Calculated properties

* InGaZnO4 in the amorphous phase, O atom (bonded to 1 In, 1 Ga and 1 Zn at 1.84 to 2.12 Å), pristine, quenched model 6: HSE06 on r2SCAN geometries (remark: such values missed their lab check; a learned potential made the glass) electric quadrupole coupling constant C_Q of the O-17 nucleus 4.13 MHz
* the aqueous oxidation of the Si-Ge bond of SiH2(OH)-GeH3 (a cluster model of SiGe) by HO2⁻, 3 further explicit waters, etchant at 1 mol/L, multistep oxidation: PBE0-D3(BJ)/SMD//B3LYP-D4 (remark: this method missed its lab check) Gibbs energy change ΔG for forming the prereaction complex from the separated reactants at 25 °C -17.0 kJ/mol, ΔG of TS1 for Si-O bond formation at 25 °C with respect to the separate reactants 23.9 kJ/mol, free energy ΔG of the reaction intermediate referenced to infinitely separated reactants (adduct, 25 °C) -1.4 kJ/mol, Gibbs free energy of TS2 (Ge–O bond formation, Si–Ge and O–O bond cleavage, H transfer) relative to the separated reactants at 25 °C 7.2 kJ/mol, ΔG of the product complex vs. separated reactants (25 °C) -440.1 kJ/mol
* a-InGaO (In:Ga = 2:1), O atom (bonded to 1 In and 3 Ga; 3.82 Å from the defect) at an O vacancy (charge +2; the missing O was bonded to 3 In and 1 Ga; nearest metals In at 2.1 Å, Ga at 2.1 Å, In at 2.4 Å, In at 2.7 Å and Ga at 3.1 Å): HSE06 on r2SCAN geometries (remark: such values missed their lab check; a learned potential made the glass) electric quadrupole coupling constant C_Q of the O-17 nucleus -2.83 MHz
* C (No. 227), C_i–H_i complex, charge +1, Cs symmetry, local vibrational mode: the 5th highest of 6 found about its light atoms, mostly of atoms other than the defect's H and C: DFT-r2SCAN fraction of the mode's kinetic energy on one C atom 1.30 Å from the defect C atom 0.43, mode kinetic energy fraction on the larger contributor of 2 nearby C atoms 0.31, fractional contribution of a nearby carbon atom to the kinetic energy of the mode (lesser of 2 such contributions) 0.13, kinetic energy distribution (KED) fraction for the H atom in the defect 0.04, kinetic energy distribution (KED) fraction for the C atom in the defect 0.02
* AlMe2Cl adsorbed on hydroxylated wurtzite ZnO(10-10), with 3.0 terminal OH, 3.0 bridging OH and 3.0 H2O per nm², molecular adsorption, coverage 0.75 nm⁻²: RPBE-D3//r2SCAN+rVV10 (remark: not checked against measurements; a bond of the surface opens) adsorption energy referenced to half a gas-phase [AlMe2Cl]2 molecule -1.20 eV
* single N_Mo defect on a site 0.7 Å under the stepped (321) surface of Mo, N moves off-site on relaxation: BEEF-vdW on rescaled rev-vdW-DF2 geometries (remark: the same calculation in rev-vdW-DF2 missed its lab check on pure metals; metastable, as the impurity lies lower away from the site) substitution energy E_sub with NH3 gas minus 3/2 H2 as the N reservoir and solid Mo as the Mo reservoir 0.54 eV, impurity segregation energy, E(this site) − E(same site type 4.0 Å deep) -2.05 eV
* the gas-phase ion-pair formation e⁻ + SnF2(OH) → SnF(OH)⁺ + F⁻ + e⁻: ωB97M-V//ωB97X-D3(BJ) (remark: not checked against measurements) thermochemical onset at 0 K 9.58 eV
* α-cristobalite SiO2(101) with 4.9 single silanols per nm², Ta atom (in C6H19N3OTa; bonded to 3 N and O, and to O of the surface) of the adsorbed product of the step O-Ta(NMe2)4* + H2O → O-Ta(NMe2)3(OH)* + HNMe2 (earlier: Ta(NMe2)5 binds at O-H and loses NMe2 as HNMe2), coverage 0.61 per nm²: r2SCAN ΔSCF on r2SCAN+rVV10 geometries (remark: not checked against measurements; the product may have lower forms; less sure for a transition metal in a compound) core-level Ta 4f7/2 binding-energy shift (relative to Ta bonded to 5 N in gaseous Ta(NMe2)5) 1.37 eV, initial-state part of the Ta 4f7/2 shift (relative to Ta bonded to 5 N in gaseous Ta(NMe2)5) 1.65 eV, final-state (screening) part of the Ta 4f7/2 shift (relative to Ta bonded to 5 N in gaseous Ta(NMe2)5) -0.28 eV
* amorphous Ta2O5 with 4.7 OH/nm², reaction MoCl5 → MoCl4* + Cl* at a full inhibitor layer of aniline (bound by aniline + OH* → C6H6N* + H2O; 3.9 per nm²), lateral cell area: 1.27 nm²: rev-vdW-DF2//r2SCAN+rVV10 (remark: not checked against measurements; from a constrained structure, not a true saddle; its electronic state is in doubt; one patch of a glass that a learned potential made; the adsorbed precursor is ionized, so this holds only at about one per cell; the constraint may raise the top; the slab has a lower form) E_TS − E_IS, with the adsorbed state as initial state (IS) 2.38 eV
* TiN(111) capped by 1 ML O in the next-layer N positions, with one in three O bearing H, Mo(CO)6 adsorbed, lateral cell area: 0.93 nm²: RPBE//r2SCAN+rVV10 (remark: not checked against measurements) adsorption energy of the intact molecule, negative when bound 0.02 eV
* hydroxylated α-Al2O3(0001), with 15.3 bridging OH per nm², surface O atom (bonded to H and 2 Al, and to Hf of the adsorbate; donating 2 H bonds to O; level with the adsorbate-free surface's top heavy atom) beside the adsorbed product of the step O-H* + HfBr4 → O-HfBr3* + HBr, coverage 0.73 per nm²: r2SCAN ΔSCF on r2SCAN+rVV10 geometries (remark: its lab check passed, but had no case like this; the product may have lower forms) binding energy E_b of the oxygen 1s level with respect to the vacuum level of the surface without adsorbates (calibrated to one measured line) 536.31 eV, O 1s relative binding energy (substrate line set to zero) 2.07 eV, O 1s XPS shift due to initial-state effects, measured from the substrate's own peak 1.76 eV, relaxation contribution to the O 1s chemical shift with respect to the substrate peak 0.31 eV
* bond scission in CCN* to give CN* and C* on a δ-Ni2Si(100) slab terminated by Ni atoms (bulk cell with b < a < c): r2SCAN+rVV10//rev-vdW-DF2 (remark: not checked against measurements) reaction energy for separately adsorbed reactants and products -0.39 eV